Calculated properties

| Compound | System | Method | Remark | Energy of dissociation at 0 K [eV] |
|---|---|---|---|---|
| gas-phase dissociation TeCl(NMe2)⁻ → TeCl + NMe2⁻ | - | ωB97M-V//ωB97X-D3(BJ) | not checked against measurements | 2.96 |
| gas-phase dissociation HfCpF⁺ → HfCp + F⁺ | - | ωB97M-V//ωB97X-D3(BJ) | not checked against measurements | 17.83 |
| unimolecular decomposition InCl₂(NH₂)⁻ → Cl + InCl(NH₂)⁻ in vacuum | - | ωB97M-V//ωB97X-D3(BJ) | not checked against measurements | 3.07 |
| gas-phase dissociation Sn(allyl)Cl3⁻ (in loosely held pieces) → Sn(allyl)Cl2 + Cl⁻ | - | ωB97M-V//ωB97X-D3(BJ) | not checked against measurements | 2.08 |
| gas-phase dissociation SnMe3(acac)⁺ → SnMe3⁺ + acac | acac: acetylacetonato | ωB97M-V//ωB97X-D3(BJ) | not checked against measurements | 2.10 |
| splitting of the free LuH⁺ molecular ion into a singly charged lutetium cation and a neutral hydrogen atom | - | ωB97M-V//ωB97X-D3(BJ) | not checked against measurements | 1.62 |
| gas-phase dissociation WEtF5⁻ → WEtF4⁻ + F | - | ωB97M-V//ωB97X-D3(BJ) | not checked against measurements | 5.12 |
| unimolecular decomposition GeHF₃⁻ → H + GeF₃⁻ in vacuum | - | ωB97M-V//ωB97X-D3(BJ) | not checked against measurements | 0.41 |